[r2SCAN+rVV10] OH-terminated α-cristobalite SiO2(101) with 4.9 single Si-OH groups per nm², band of the antisymmetric deformation of CH3 bonded to N (8 modes per cell) at the reacting site after the step Hf-O-H* + SiH(NMe2)3 → Hf-O-SiH(NMe2)2* + HNMe2 (earlier: HfCl4 binds at O-H and loses Cl as HCl, then H2O replaces the grafted group's Cl with OH, releasing HCl (three times)), 1.6 nm² surface cell (remark: such values missed their lab check in r2SCAN+rVV10; the product may have lower forms): harmonic wavenumber of the band's lowest mode = 1464 cm-1, harmonic wavenumber of the band's highest mode = 1519 cm-1